Calculated properties

formula  space group  functional  ΔE_f [eV/atom]
hexagonal Sn2Al6Mn  No. 189  LDA  0.0
Mg2PdAl  P63/mmc  OFR2  -0.5